Calculations on SiH2Cl adsorbed on Si-terminated tetragonal MoSi2(112) precovered with 1.8 C6H6 per nm² (1.65 nm² cell) with RPBE//rev-vdW-DF2 (remark: the same calculation in rev-vdW-DF2 missed its lab check on clean surfaces; an adsorbed state may be short-lived; the clean surface's cell may differ in width) yield a change in adsorption energy relative to the clean surface (positive = weaker binding) of 0.31 eV.